Relaxed structures from a DFT study of the aqueous equilibrium [Ce(C6H4O2)2(H2O)4]⁻ ⇌ [Ce(C6H4O2)2(OH)(H2O)]²⁻ + 2 H2O + H⁺; ligand, in any protonation state: catecholate

They can include metastable forms and fragments. Learned potentials proposed many of the starting structures.

A dissolved species with 12 outer waters (12 C, 1 Ce, 38 H and 19 O atoms, charge -1, doublet), relaxed in B3LYP-D4 in a continuum of water:
70
pbc="F F F"
Ce 0.582 -0.245 -0.402
O -0.235 -0.222 1.923
C -0.919 0.861 2.308
C -1.731 0.895 3.452
C -2.443 2.055 3.798
C -2.35 3.198 3.003
C -1.538 3.186 1.854
C -0.822 2.035 1.495
O -0.053 1.967 0.395
H -1.804 -0.005 4.069
H -3.073 2.056 4.692
H -2.904 4.104 3.265
H -1.456 4.072 1.219
O -1.765 -0.701 -0.773
C -2.184 -1.929 -0.413
C -3.532 -2.249 -0.207
C -3.912 -3.541 0.195
C -2.94 -4.525 0.387
C -1.584 -4.224 0.175
C -1.187 -2.938 -0.227
O 0.091 -2.593 -0.427
H -4.286 -1.471 -0.356
H -4.969 -3.769 0.356
H -3.228 -5.532 0.702
H -0.815 -4.988 0.318
O 2.379 -0.721 1.623
O 2.608 -1.395 -1.648
O 0.832 1.079 -2.627
H 1.593 -0.455 2.152
H 2.342 -1.707 1.63
H 2.864 -2.232 -1.232
H 3.43 -0.844 -1.672
H 0.424 1.965 -2.469
H 1.716 1.246 -3.045
O -0.628 -2.607 3.047
H -0.531 -1.691 2.653
H -1.198 -3.078 2.418
O 2.023 -6.101 1.323
H 2.933 -6.286 1.594
H 1.921 -5.123 1.429
O 4.671 0.374 -1.662
H 4.517 0.775 -0.757
H 5.608 0.131 -1.704
O -0.508 3.345 -1.824
H -0.437 2.898 -0.932
H -1.396 3.098 -2.178
O 2.258 3.349 0.441
H 1.393 2.858 0.459
H 2.251 3.81 -0.426
O 1.648 -3.392 1.557
H 1.114 -3.163 0.738
H 0.981 -3.243 2.264
O -3.454 1.298 -0.195
H -2.829 0.537 -0.371
H -2.99 1.842 0.465
O -2.935 2.347 -2.711
H -2.541 1.527 -3.089
H -3.22 2.057 -1.811
O 4.061 1.333 0.738
H 3.514 0.6 1.094
H 3.427 2.087 0.613
O -1.655 -0.064 -3.408
H -0.737 0.275 -3.391
H -1.775 -0.383 -2.476
O 3.281 1.575 -3.683
H 3.871 1.166 -3.003
H 3.451 1.077 -4.496
O 1.928 4.569 -2.093
H 0.999 4.239 -2.115
H 1.85 5.532 -2.023

A dissolved species with 12 outer waters (12 C, 1 Ce, 42 H and 21 O atoms, charge -1, doublet), relaxed in B3LYP-D4 in a continuum of water:
76
pbc="F F F"
Ce 0.769 0.366 0.371
O 0.587 -1.595 1.85
C -0.636 -2.113 2.028
C -0.969 -2.941 3.11
C -2.275 -3.444 3.252
C -3.25 -3.121 2.308
C -2.929 -2.297 1.216
C -1.635 -1.784 1.06
O -1.265 -0.997 0.036
H -0.193 -3.185 3.841
H -2.519 -4.085 4.104
H -4.268 -3.507 2.413
H -3.69 -2.041 0.473
O -0.588 2.22 -0.449
C -1.222 2.989 0.453
C -2 4.099 0.094
C -2.633 4.88 1.074
C -2.488 4.556 2.425
C -1.711 3.448 2.8
C -1.076 2.656 1.833
O -0.325 1.584 2.147
H -2.102 4.345 -0.967
H -3.236 5.742 0.774
H -2.976 5.161 3.194
H -1.589 3.185 3.855
O 0.184 -2.593 -1.665
O 0.652 0.056 -2.279
O 2.414 2.461 0.624
O 2.622 -0.118 2.531
H 1.913 -0.788 2.674
H -0.4 -2.102 -1.032
H -0.204 0.426 -2.581
H 3.348 2.217 0.551
H 2.405 0.629 3.137
H 0.561 -0.924 -2.305
H 2.208 2.977 -0.196
H 0.93 -2.905 -1.107
O 3.079 -0.245 -0.802
H 2.962 -0.774 -1.605
H 3.648 -0.789 -0.206
O -1.552 0.17 4.128
H -1.473 -0.763 3.867
H -1.094 0.663 3.4
O -2.932 -0.787 -2.066
H -2.514 -1.38 -2.732
H -2.357 -0.884 -1.256
O 2.032 -3.266 0.374
H 2.946 -2.946 0.482
H 1.5 -2.643 0.95
O -1.733 1.573 -2.75
H -1.377 1.894 -1.873
H -2.273 0.771 -2.539
O 1.391 3.634 -1.614
H 0.593 3.141 -1.284
H 1.723 3.092 -2.361
O 4.358 -1.68 1.133
H 5.311 -1.626 1.295
H 3.928 -1.095 1.8
O 1.611 2.024 3.928
H 1.272 1.802 4.807
H 0.832 1.907 3.311
O -0.312 1.857 -5.075
H -0.855 1.804 -4.251
H 0.606 1.943 -4.743
O -0.443 -0.78 -5.818
H -0.376 0.179 -5.57
H 0.464 -1.046 -6.033
O -1.543 -2.433 -3.88
H -1.12 -1.836 -4.542
H -0.846 -2.623 -3.221
O 2.146 1.851 -3.665
H 1.786 1.067 -3.185
H 3.048 1.618 -3.929
O 1.456 -5.669 1.589
H 1.709 -4.828 1.136
H 1.986 -6.352 1.153

A dissolved species with 12 outer waters (12 C, 1 Ce, 42 H and 21 O atoms, charge -1, doublet), relaxed in B3LYP-D4 in a continuum of water:
76
pbc="F F F"
Ce 0.693 0.006 -0.369
O 0.509 -2.194 0.77
C -0.738 -2.561 1.107
C -1.014 -3.527 2.086
C -2.34 -3.863 2.409
C -3.398 -3.238 1.747
C -3.136 -2.272 0.761
C -1.82 -1.917 0.433
O -1.515 -1 -0.504
H -0.177 -4.013 2.595
H -2.536 -4.615 3.179
H -4.432 -3.495 1.991
H -3.958 -1.78 0.236
O -0.441 2.193 -0.742
C -1.046 2.775 0.301
C -1.821 3.939 0.19
C -2.433 4.507 1.319
C -2.271 3.915 2.573
C -1.497 2.75 2.702
C -0.885 2.168 1.583
O -0.127 1.056 1.661
H -1.939 4.398 -0.796
H -3.034 5.414 1.21
H -2.742 4.353 3.458
H -1.36 2.28 3.679
O 1.175 -3.448 -1.574
O 0.291 0.243 -2.971
O 2.261 2.189 -0.993
O 2.879 -0.116 1.145
H 2.853 -0.981 1.625
H 0.369 -3.226 -2.089
H -0.295 1.008 -3.166
H 2.59 1.978 -1.892
H 2.749 0.555 1.855
H 1.157 0.51 -3.343
H 1.372 2.593 -1.101
H 0.963 -3.091 -0.675
O 2.704 -1.193 -1.782
H 2.31 -2.098 -1.838
H 3.558 -1.259 -1.299
O -3.624 0.597 -1.186
H -3.552 0.721 -2.157
H -2.853 0.024 -0.945
O 5.044 -0.806 -0.331
H 5.483 -0.071 -0.785
H 4.394 -0.383 0.28
O -1.201 2.589 -3.163
H -0.705 3.317 -3.564
H -0.936 2.555 -2.182
O 1.684 -0.842 4.61
H 0.729 -0.783 4.367
H 2.044 -1.473 3.95
O -1.295 -2.559 -2.682
H -1.932 -3.269 -2.513
H -1.398 -1.931 -1.911
O 3.393 3.305 1.344
H 3.051 2.922 0.51
H 3.005 2.745 2.044
O 2.962 0.948 -3.405
H 3.579 0.952 -4.151
H 3.056 0.072 -2.961
O 2.025 1.555 3.166
H 1.178 1.412 2.659
H 2.038 0.805 3.802
O -0.906 -0.586 3.65
H -1.087 -1.445 3.231
H -0.648 0.011 2.893
O -3.33 1.048 -3.962
H -2.58 1.655 -3.773
H -2.907 0.238 -4.332
O -2.135 -1.267 -4.95
H -1.797 -1.738 -4.147
H -1.339 -1.028 -5.449
O 2.455 -2.464 2.446
H 1.662 -2.498 1.816
H 2.968 -3.272 2.299

A dissolved species (12 C, 1 Ce, 13 H and 7 O atoms, charge -2, doublet), relaxed in B3LYP-D4 in a continuum of water:
33
pbc="F F F"
Ce 0.737 0.235 -1.322
O -0.861 -1.471 -1.159
C -2.101 -1.873 -0.886
C -2.444 -3.239 -0.917
C -3.743 -3.692 -0.642
C -4.74 -2.768 -0.325
C -4.425 -1.4 -0.286
C -3.13 -0.918 -0.555
O -2.856 0.392 -0.498
H -1.654 -3.955 -1.167
H -3.966 -4.763 -0.678
H -5.76 -3.098 -0.108
H -5.198 -0.666 -0.037
O 2.301 -0.325 0.385
C 2.958 0.671 0.988
C 3.796 0.479 2.098
C 4.469 1.558 2.701
C 4.308 2.848 2.193
C 3.473 3.063 1.081
C 2.791 2.002 0.462
O 1.992 2.159 -0.596
H 3.916 -0.536 2.489
H 5.116 1.379 3.565
H 4.826 3.694 2.654
H 3.341 4.072 0.676
O -0.726 1.001 0.85
O -1.38 1.403 -2.347
O 1.863 -0.47 -3.214
H -1.446 2.366 -2.273
H 2.78 -0.271 -3.449
H -1.603 0.737 0.409
H -0.595 0.368 1.571
H -2.037 1.02 -1.661

A dissolved species (12 C, 1 Ce, 11 H and 6 O atoms, charge -2, doublet), relaxed in B3LYP-D4 in a continuum of water:
30
pbc="F F F"
Ce -0.583 1.238 0.032
O 0.201 -0.252 1.867
C -0.747 -0.985 2.466
C -0.531 -1.688 3.661
C -1.552 -2.45 4.257
C -2.809 -2.514 3.653
C -3.048 -1.816 2.456
C -2.044 -1.047 1.843
O -2.235 -0.364 0.711
H 0.46 -1.631 4.124
H -1.356 -2.986 5.19
H -3.612 -3.101 4.108
H -4.032 -1.859 1.978
O 1.62 1.356 -0.965
C 1.745 0.957 -2.233
C 2.968 0.937 -2.922
C 3.048 0.512 -4.261
C 1.895 0.098 -4.929
C 0.658 0.108 -4.258
C 0.555 0.528 -2.923
O -0.599 0.554 -2.248
H 3.869 1.265 -2.391
H 4.016 0.508 -4.772
H 1.946 -0.235 -5.969
H -0.253 -0.215 -4.773
O -1.753 3.24 0.129
O 0.951 2.223 2.196
H -1.484 4.047 -0.332
H 1.882 2.323 1.946
H 0.826 1.249 2.359

A dissolved species (12 C, 1 Ce, 9 H and 5 O atoms, charge -2, doublet), relaxed in B3LYP-D4 in a continuum of water:
27
pbc="F F F"
Ce 0.67 -0.882 -1.262
O 2.199 0.447 0.031
C 2.569 -0.013 1.23
C 3.474 0.658 2.069
C 3.839 0.134 3.323
C 3.297 -1.078 3.753
C 2.387 -1.767 2.93
C 2.007 -1.263 1.676
O 1.147 -1.886 0.865
H 3.895 1.608 1.723
H 4.547 0.68 3.954
H 3.574 -1.496 4.725
H 1.956 -2.719 3.259
O -1.71 -1.181 -1.114
C -2.491 -0.145 -1.435
C -3.892 -0.181 -1.346
C -4.677 0.934 -1.694
C -4.061 2.104 -2.139
C -2.658 2.162 -2.238
C -1.855 1.062 -1.897
O -0.521 1.075 -1.979
H -4.366 -1.104 -0.996
H -5.766 0.876 -1.615
H -4.661 2.978 -2.412
H -2.166 3.076 -2.587
O 1.795 -1.996 -2.959
H 1.466 -2.085 -3.864

A dissolved species (12 C, 1 Ce, 13 H and 7 O atoms, charge -2, doublet), relaxed in B3LYP-D4 in a continuum of water:
33
pbc="F F F"
Ce -0.891 0.341 -2.532
O -0.075 1.516 -0.615
C -0.081 1.709 0.69
C 0.812 2.613 1.311
C 0.792 2.85 2.689
C -0.128 2.184 3.504
C -1.017 1.271 2.919
C -1.001 1.024 1.545
O -1.921 0.147 1.018
H 1.524 3.141 0.67
H 1.498 3.564 3.124
H -0.156 2.364 4.582
H -1.744 0.73 3.532
O 1.033 -1.085 -2.525
C 1.305 -1.748 -1.399
C 2.577 -2.27 -1.104
C 2.831 -2.942 0.104
C 1.808 -3.104 1.04
C 0.526 -2.598 0.763
C 0.251 -1.929 -0.438
O -0.958 -1.425 -0.732
H 3.376 -2.132 -1.839
H 3.833 -3.331 0.306
H 1.997 -3.621 1.985
H -0.286 -2.721 1.487
O 0.045 2.001 -3.901
O -3.185 1.025 -1.259
O -2.203 -0.706 -4.109
H -0.006 1.964 -4.866
H -2.87 0.839 -0.341
H -2.85 -1.157 -4.662
H -3.347 1.981 -1.284
H -1.49 -0.496 0.337

A dissolved species (12 C, 1 Ce, 15 H and 8 O atoms, charge -2, doublet), relaxed in B3LYP-D4 in a continuum of water:
36
pbc="F F F"
Ce 0.882 -0.22 -0.694
O -1.104 -1.619 -0.969
C -2.435 -1.729 -0.977
C -3.056 -2.974 -1.191
C -4.451 -3.12 -1.209
C -5.261 -2.001 -1.009
C -4.666 -0.748 -0.791
C -3.27 -0.573 -0.766
O -2.728 0.633 -0.548
H -2.409 -3.843 -1.349
H -4.894 -4.106 -1.38
H -6.351 -2.092 -1.021
H -5.291 0.136 -0.632
O 2.486 -0.171 1.082
C 3.138 0.973 1.308
C 4.082 1.133 2.335
C 4.746 2.357 2.536
C 4.467 3.442 1.703
C 3.524 3.305 0.668
C 2.85 2.092 0.449
O 1.947 1.918 -0.521
H 4.294 0.276 2.984
H 5.477 2.452 3.343
H 4.977 4.398 1.849
H 3.299 4.15 0.008
O -0.801 0.74 1.18
O -0.769 1.241 -2.093
O 0.674 -2.84 0.498
O 2.106 -1.025 -2.469
H -0.623 2.196 -2.026
H 3.028 -0.854 -2.704
H 0.475 -2.725 1.439
H -1.622 0.674 0.581
H -0.173 -2.62 0.019
H -0.946 0.105 1.895
H -1.602 1.039 -1.529

A dissolved species (12 C, 1 Ce, 11 H and 6 O atoms, charge -2, doublet), relaxed in B3LYP-D4 in a continuum of water:
30
pbc="F F F"
Ce -0.571 -1.31 0.404
O -2.011 -0.313 -1.229
C -2.55 0.886 -0.992
C -3.532 1.462 -1.815
C -4.081 2.725 -1.528
C -3.65 3.43 -0.403
C -2.666 2.873 0.435
C -2.103 1.616 0.165
O -1.159 1.058 0.933
H -3.866 0.902 -2.694
H -4.845 3.147 -2.187
H -4.071 4.411 -0.168
H -2.319 3.418 1.319
O 1.611 -0.927 1.365
C 2.672 -1.14 0.583
C 3.996 -0.928 1.003
C 5.084 -1.167 0.144
C 4.856 -1.625 -1.155
C 3.539 -1.845 -1.597
C 2.439 -1.613 -0.757
O 1.171 -1.81 -1.137
H 4.166 -0.569 2.024
H 6.104 -0.993 0.499
H 5.695 -1.814 -1.832
H 3.349 -2.204 -2.614
O -1.426 -0.523 2.987
O -1.443 -3.399 0.913
H -0.674 -0.421 3.59
H -1.425 0.298 2.422
H -2.289 -3.626 1.324

A dissolved species (12 C, 1 Ce, 9 H and 5 O atoms, charge -2, doublet), relaxed in B3LYP-D4 in a continuum of water:
27
pbc="F F F"
Ce -0.753 0.978 1.004
O -0.029 2.044 -1.017
C -0.704 1.784 -2.142
C -0.404 2.383 -3.376
C -1.143 2.082 -4.535
C -2.198 1.171 -4.469
C -2.516 0.557 -3.243
C -1.794 0.843 -2.073
O -2.067 0.287 -0.888
H 0.424 3.097 -3.418
H -0.887 2.566 -5.483
H -2.779 0.929 -5.363
H -3.342 -0.158 -3.181
O 1.468 0.485 1.772
C 1.702 -0.729 2.278
C 2.96 -1.138 2.748
C 3.163 -2.427 3.275
C 2.098 -3.327 3.335
C 0.828 -2.939 2.868
C 0.602 -1.658 2.339
O -0.588 -1.252 1.886
H 3.79 -0.425 2.697
H 4.155 -2.717 3.634
H 2.243 -4.332 3.742
H -0.013 -3.639 2.911
O -1.81 2.413 2.493
H -2.404 3.121 2.205

A dissolved species (12 C, 1 Ce, 13 H and 7 O atoms, charge -2, doublet), relaxed in B3LYP-D4 in a continuum of water:
33
pbc="F F F"
Ce 0.766 0.623 -0.921
O 0.869 1.398 1.256
C 0.432 1.779 2.459
C 1.23 2.576 3.3
C 0.801 2.984 4.573
C -0.459 2.588 5.027
C -1.274 1.795 4.206
C -0.873 1.37 2.922
O -1.661 0.607 2.17
H 2.217 2.873 2.93
H 1.452 3.602 5.197
H -0.815 2.894 6.016
H -2.264 1.482 4.556
O 0.787 -1.754 -0.728
C 0.14 -2.469 -1.654
C -0.065 -3.854 -1.557
C -0.759 -4.561 -2.556
C -1.258 -3.881 -3.668
C -1.062 -2.493 -3.787
C -0.372 -1.767 -2.802
O -0.16 -0.45 -2.871
H 0.328 -4.378 -0.679
H -0.907 -5.64 -2.454
H -1.8 -4.421 -4.45
H -1.45 -1.952 -4.655
O -1.67 0.853 -0.316
O 1.133 2.562 -2.288
O 3.365 1.361 -1.647
H -1.661 0.751 0.739
H 3.697 0.779 -2.347
H 0.848 2.606 -3.212
H -2.26 0.167 -0.661
H 2.707 1.972 -2.097

A dissolved species with 12 outer waters (12 C, 1 Ce, 35 H and 18 O atoms, charge -2, doublet), relaxed in B3LYP-D4 in a continuum of water:
66
pbc="F F F"
Ce -0.309 -0.507 0.08
O -2.025 -0.067 -1.603
C -2.374 1.205 -1.859
C -3.305 1.556 -2.846
C -3.644 2.901 -3.07
C -3.052 3.906 -2.302
C -2.118 3.571 -1.307
C -1.767 2.234 -1.073
O -0.885 1.861 -0.132
H -3.764 0.76 -3.439
H -4.372 3.155 -3.846
H -3.312 4.955 -2.469
H -1.65 4.349 -0.698
O 1.903 -0.003 1.025
C 2.904 0.243 0.161
C 4.176 0.671 0.564
C 5.19 0.907 -0.38
C 4.934 0.713 -1.739
C 3.664 0.285 -2.159
C 2.639 0.046 -1.231
O 1.412 -0.364 -1.583
H 4.367 0.818 1.631
H 6.176 1.241 -0.045
H 5.717 0.894 -2.48
H 3.452 0.133 -3.222
O -1.29 -0.34 2.509
O -0.8 -2.828 -0.195
H -0.667 -0.661 3.206
H -1.42 0.634 2.645
H -1.318 -3.166 -0.945
O 1.212 -4.266 0.583
H 0.394 -3.76 0.251
H 0.866 -5.049 1.034
O -2.914 -3.596 -2.356
H -3.42 -2.991 -1.769
H -2.415 -2.974 -2.936
O 0.569 -1.349 4.235
H 0.351 -1.945 4.966
H 1.138 -1.869 3.602
O 2.175 -2.365 2.343
H 2.122 -1.526 1.816
H 1.837 -3.071 1.741
O -2.784 -2.606 1.626
H -2.042 -2.804 0.986
H -2.46 -1.8 2.076
O -1.516 -1.629 -3.737
H -0.569 -1.884 -3.641
H -1.689 -1.009 -2.977
O 2.092 0.95 3.504
H 1.573 0.281 3.992
H 2.066 0.617 2.559
O 0.882 3.316 3.245
H 1.13 3.925 3.956
H 1.353 2.456 3.432
O -4.069 -1.602 -0.693
H -3.346 -1.004 -1.022
H -3.732 -1.923 0.173
O 1.205 3.509 0.416
H 0.441 2.923 0.176
H 1.171 3.541 1.393
O 1.169 -2.295 -3.342
H 1.312 -1.563 -2.667
H 1.204 -3.116 -2.829
O -1.6 2.357 2.415
H -1.371 2.251 1.451
H -0.798 2.772 2.802

A dissolved species with 12 outer waters (12 C, 1 Ce, 35 H and 18 O atoms, charge -2, doublet), relaxed in B3LYP-D4 in a continuum of water:
66
pbc="F F F"
Ce 0.003 0.254 0.3
O -1.361 1.242 -1.411
C -1.643 2.557 -1.343
C -2.219 3.266 -2.405
C -2.509 4.636 -2.283
C -2.224 5.302 -1.089
C -1.651 4.603 -0.013
C -1.353 3.234 -0.114
O -0.813 2.523 0.882
H -2.438 2.73 -3.333
H -2.957 5.173 -3.124
H -2.446 6.367 -0.985
H -1.428 5.116 0.927
O 2.184 0.464 1.406
C 3.282 0.433 0.633
C 4.583 0.496 1.149
C 5.7 0.463 0.296
C 5.517 0.366 -1.085
C 4.219 0.304 -1.619
C 3.093 0.336 -0.783
O 1.835 0.277 -1.244
H 4.712 0.573 2.233
H 6.707 0.514 0.719
H 6.38 0.341 -1.756
H 4.065 0.233 -2.7
O -1.578 0.546 2.559
O -0.787 -1.941 -0.011
H -0.952 0.677 3.318
H -1.68 1.44 2.165
H -1.741 -2.136 -0.025
O 1.72 -1.214 3.438
H 1.976 -0.639 2.665
H 1.072 -1.858 3.064
O 1.279 -5.072 1.035
H 1.054 -4.663 0.163
H 0.862 -5.946 1.015
O 1.335 2.767 2.57
H 1.791 1.985 2.165
H 0.539 2.863 1.991
O -1.008 -0.145 -3.693
H -0.218 -0.706 -3.502
H -1.123 0.419 -2.88
O -3.72 -2.37 0.359
H -3.758 -1.497 -0.099
H -3.452 -2.183 1.286
O 0.329 0.945 4.469
H 0.715 1.666 3.918
H 0.844 0.142 4.206
O -3.326 -1.527 -3.586
H -3.851 -1.269 -4.358
H -2.454 -1.057 -3.697
O -0.126 -2.99 2.336
H -0.366 -2.583 1.447
H 0.338 -3.815 2.078
O -2.722 -1.955 2.969
H -1.892 -2.469 2.884
H -2.427 -1.026 2.851
O 0.577 -3.722 -1.29
H -0.012 -3.039 -0.808
H -0.036 -4.282 -1.79
O -3.748 -0.088 -1.216
H -2.878 0.388 -1.225
H -3.735 -0.592 -2.061
O 1.291 -1.589 -3.059
H 1.081 -2.377 -2.515
H 1.552 -0.892 -2.391

A dissolved species with 12 outer waters (12 C, 1 Ce, 37 H and 19 O atoms, charge -2, doublet), relaxed in B3LYP-D4 in a continuum of water:
69
pbc="F F F"
Ce -0.371 -0.111 -0.403
O -0.697 -2.495 0.054
C -1.942 -2.995 0.052
C -2.214 -4.372 0.048
C -3.536 -4.846 0.064
C -4.601 -3.942 0.092
C -4.345 -2.561 0.101
C -3.032 -2.071 0.076
O -2.74 -0.756 0.082
H -1.373 -5.071 0.033
H -3.725 -5.923 0.057
H -5.633 -4.303 0.108
H -5.171 -1.844 0.128
O 1.535 -0.365 1.116
C 2.117 0.729 1.637
C 3.091 0.667 2.644
C 3.667 1.839 3.162
C 3.271 3.085 2.672
C 2.297 3.164 1.662
C 1.712 2.003 1.137
O 0.781 2.028 0.167
H 3.391 -0.315 3.022
H 4.424 1.768 3.948
H 3.714 4.002 3.07
H 1.98 4.134 1.27
O -2.232 -0.094 2.669
O -1.852 1.851 -1.431
O 0.461 -0.519 -2.532
H -1.777 2.597 -0.789
H 0.227 0.178 -3.168
H -2.521 -0.293 1.74
H -1.442 -0.672 2.786
H -2.807 1.596 -1.442
O 1.41 -3.953 -0.675
H 0.582 -3.473 -0.387
H 2.132 -3.443 -0.239
O -1.98 2.598 2.922
H -2.829 2.883 3.292
H -2.055 1.61 2.838
O -0.036 -1.886 2.691
H -0.354 -2.301 1.856
H 0.658 -1.288 2.314
O 4.109 -2.125 -3.466
H 4.312 -2.033 -4.408
H 3.17 -2.457 -3.434
O 1.512 -2.883 -3.225
H 1.084 -1.998 -3.046
H 1.485 -3.334 -2.346
O 3.277 -2.283 0.539
H 3.602 -2.628 1.384
H 2.631 -1.558 0.787
O 3.067 0.166 -2.159
H 2.119 -0.12 -2.277
H 3.579 -0.517 -2.641
O -1.19 3.689 0.508
H -1.561 3.366 1.363
H -0.362 3.125 0.394
O -4.359 0.799 -1.239
H -3.83 0.157 -0.666
H -4.935 1.278 -0.626
O -0.235 2.265 -3.695
H 0.598 2.481 -3.213
H -0.888 2.152 -2.971
O 2.024 2.768 -2.115
H 1.543 2.564 -1.269
H 2.559 1.959 -2.258
O -0.183 6.219 0.76
H -0.579 5.316 0.662
H -0.738 6.793 0.212

A dissolved species with 12 outer waters (12 C, 1 Ce, 37 H and 19 O atoms, charge -2, doublet), relaxed in B3LYP-D4 in a continuum of water:
69
pbc="F F F"
Ce 0.399 0.166 -0.589
O -0.784 -1.851 -0.384
C -1.975 -2.407 -0.643
C -2.064 -3.7 -1.188
C -3.299 -4.309 -1.454
C -4.48 -3.618 -1.173
C -4.416 -2.326 -0.631
C -3.189 -1.696 -0.354
O -3.139 -0.454 0.146
H -1.129 -4.227 -1.403
H -3.331 -5.316 -1.878
H -5.453 -4.075 -1.373
H -5.335 -1.775 -0.41
O 2.045 0.091 1.18
C 2.796 1.176 1.435
C 3.735 1.223 2.474
C 4.494 2.383 2.705
C 4.319 3.503 1.89
C 3.382 3.47 0.844
C 2.611 2.324 0.605
O 1.7 2.243 -0.383
H 3.865 0.338 3.103
H 5.221 2.401 3.521
H 4.908 4.409 2.061
H 3.239 4.342 0.199
O -1.221 0.683 1.487
O -1.827 1.001 -1.597
O 1.66 -0.618 -2.419
H -2 1.968 -1.45
H 2.197 0.108 -2.783
H -1.962 0.125 1.088
H -0.806 0.151 2.202
H -2.429 0.506 -0.957
O 2.939 2.103 -2.798
H 3.888 2.112 -2.608
H 2.503 2.183 -1.908
O 0.079 -1.999 -4.007
H 0.72 -1.449 -3.456
H 0.471 -2.036 -4.891
O 3.033 -2.422 1.024
H 2.752 -1.473 1.108
H 3.088 -2.57 0.05
O -2.25 -0.466 -3.941
H -1.436 -1.018 -3.986
H -2.116 0.101 -3.151
O -2.982 2.851 1.56
H -3.791 2.329 1.344
H -2.291 2.159 1.669
O 0.476 -0.826 3.132
H 1.12 -0.439 2.473
H 0.347 -1.736 2.772
O -2.243 3.618 -1.008
H -2.506 3.445 -0.072
H -1.318 3.965 -0.96
O 0.414 -3.187 1.648
H -0.04 -2.73 0.89
H 1.37 -3.049 1.45
O -5.071 1.175 0.769
H -4.405 0.457 0.522
H -5.59 0.804 1.497
O 0.368 4.469 -0.887
H 0.69 4.808 -1.735
H 0.906 3.639 -0.715
O 2.009 -0.825 5.41
H 1.495 -1.266 6.102
H 1.427 -0.855 4.609
O 3.093 -2.72 -1.739
H 2.561 -3.48 -2.016
H 2.558 -1.912 -2.023

A dissolved species with 12 outer waters (12 C, 1 Ce, 41 H and 21 O atoms, charge -2, doublet), relaxed in B3LYP-D4 in a continuum of water:
75
pbc="F F F"
Ce 0.58 -0.644 -0.151
O -1.239 -2.156 0.533
C -2.463 -2.127 1.078
C -2.901 -3.174 1.913
C -4.176 -3.182 2.497
C -5.051 -2.122 2.254
C -4.64 -1.065 1.43
C -3.368 -1.036 0.831
O -2.995 0 0.064
H -2.211 -4.003 2.096
H -4.474 -4.016 3.137
H -6.049 -2.109 2.701
H -5.313 -0.225 1.233
O 1.356 -1.009 2.178
C 2.348 -0.249 2.659
C 2.853 -0.376 3.961
C 3.889 0.458 4.417
C 4.426 1.429 3.569
C 3.93 1.57 2.262
C 2.898 0.746 1.793
O 2.393 0.839 0.551
H 2.424 -1.14 4.617
H 4.27 0.342 5.435
H 5.232 2.081 3.917
H 4.344 2.327 1.589
O -0.909 1.051 1.162
O -1.405 -0.426 -1.896
O 1.558 -0.154 -2.277
H -1.47 0.249 -2.602
H 2.51 0.038 -2.213
H -1.782 0.734 0.751
H -0.929 0.68 2.073
H -2.123 -0.26 -1.199
O 0.624 2.353 -2.517
H 1.089 2.819 -1.79
H 0.954 1.41 -2.439
O 1.752 -2.98 -0.487
H 1.026 -3.449 -0.971
H 1.65 -3.336 0.423
O -0.633 -4.03 -1.343
H -0.865 -3.61 -2.203
H -0.956 -3.384 -0.659
O -4.099 2.048 -1.126
H -4.557 1.72 -1.914
H -3.793 1.225 -0.638
O -1.216 1.094 -4.316
H -0.668 1.782 -3.898
H -0.564 0.397 -4.559
O -0.641 3.767 0.797
H -0.742 2.817 1.046
H -1.111 3.808 -0.07
O -1.35 -2.565 -3.597
H -1.524 -1.839 -2.95
H -0.585 -2.201 -4.093
O -0.875 -0.478 3.526
H -0.032 -0.772 3.075
H -1.539 -1.126 3.242
O 1.916 3.359 -0.199
H 2.092 2.427 0.114
H 1.049 3.61 0.199
O 0.686 -0.931 -4.581
H 1.397 -0.959 -5.237
H 1.113 -0.647 -3.697
O 4.269 0.891 -1.4
H 4.241 1.822 -1.704
H 3.616 0.872 -0.652
O -1.818 3.526 -1.705
H -1.079 2.961 -2.018
H -2.591 2.931 -1.554
O 3.934 3.67 -2.042
H 3.536 3.753 -2.922
H 3.17 3.697 -1.42
O 0.666 -3.57 2.059
H 1.063 -2.698 2.313
H -0.115 -3.257 1.544

A dissolved species with 12 outer waters (12 C, 1 Ce, 41 H and 21 O atoms, charge -2, doublet), relaxed in B3LYP-D4 in a continuum of water:
75
pbc="F F F"
Ce 0.165 0.203 -0.586
O -1.388 -1.61 -0.425
C -2.572 -1.792 0.176
C -2.837 -2.972 0.897
C -4.061 -3.188 1.551
C -5.054 -2.209 1.487
C -4.815 -1.027 0.771
C -3.599 -0.786 0.105
O -3.392 0.357 -0.558
H -2.054 -3.734 0.936
H -4.227 -4.118 2.101
H -6.014 -2.356 1.99
H -5.586 -0.253 0.716
O 0.794 -0.434 1.689
C 1.551 0.419 2.394
C 1.9 0.198 3.736
C 2.69 1.125 4.439
C 3.14 2.281 3.799
C 2.809 2.512 2.453
C 2.025 1.599 1.733
O 1.736 1.749 0.434
H 1.542 -0.712 4.225
H 2.947 0.934 5.484
H 3.754 3.008 4.338
H 3.17 3.407 1.938
O -1.531 1.753 0.587
O -1.594 0.694 -2.45
O 1.511 0.311 -2.543
H -1.524 1.661 -2.633
H 2.403 -0.064 -2.429
H -2.333 1.255 0.222
H -1.609 1.694 1.571
H -2.371 0.559 -1.831
O 1.608 2.988 -2.135
H 1.719 2.901 -1.167
H 1.645 2.034 -2.429
O 0.764 -2.998 0.798
H -0.029 -2.752 0.27
H 0.909 -2.169 1.314
O 4.45 -0.828 1.586
H 4.418 -0.121 0.894
H 3.775 -0.558 2.232
O -1.086 -2.975 -2.769
H -0.506 -2.405 -3.319
H -1.201 -2.475 -1.923
O -2.615 4.026 -0.568
H -2.14 3.337 -0.049
H -3.482 3.592 -0.747
O 4.231 1.014 -0.468
H 4.158 0.37 -1.202
H 3.303 1.299 -0.274
O -1.083 3.394 -2.813
H -0.145 3.331 -2.515
H -1.595 3.718 -2.036
O 4.078 -1.17 -2.244
H 3.784 -1.815 -1.556
H 3.825 -1.566 -3.11
O 3.39 -2.78 -0.123
H 3.734 -2.15 0.554
H 2.436 -2.887 0.094
O -4.929 2.461 -0.867
H -5.31 2.406 -1.755
H -4.43 1.596 -0.74
O 0.649 -1.366 -4.302
H 0.943 -0.649 -3.629
H 0.226 -0.89 -5.031
O 3.198 -2.296 -4.641
H 2.26 -1.974 -4.631
H 3.595 -1.894 -5.428
O -1.306 -1.183 3.155
H -0.505 -0.97 2.596
H -1.907 -1.648 2.547
O -1.86 1.47 3.289
H -2.789 1.636 3.508
H -1.757 0.483 3.315
